When the reaction Si3H8* + F* → SiH3SiH2SiH2* + HF* on Si-terminated tetragonal WSi2(112) precovered with 14.5 F per nm² (1.24 nm² cell) is calculated with r2SCAN+rVV10//rev-vdW-DF2 (remark: the same calculation in rev-vdW-DF2 missed its lab check on clean surfaces' barriers; the surface itself rearranges; the layer rearranges into a lower form than its reference; the layer has a lower arrangement that the search missed; may include a further rebuilding of the surface), the E$_{TS}$ − E$_{IS}$, with the reactants adsorbed separately as the initial state is 2.00 eV. We ran r2SCAN on HSE06 geometries on a Cu substitutional on Ga in gallium(III) phosphide (GaP) (charge -1, spin 1/2, about C1 symmetry, nucleus: P with 1 Cu at 2.29 Å and 3 Ga at 2.32 to 2.35 Å, 2.29 Å from the atom with the most spin) and found that its Voronoi spin population of the atom is 0.052 electrons.